Calculations on Cu(111) under a methylated silica monolayer that faces it with 2 metal-bound oxygens and 2 hydroxyl groups per Si8O12 cell (model of a low-dielectric-constant material) with RPA (remark: not checked against measurements; an idealized interface; sensitive to the k-points) yield an energy gained as the hydroxylated monolayer bonds to the metal and releases H2 (positive if favorable) of 0.128 J/m².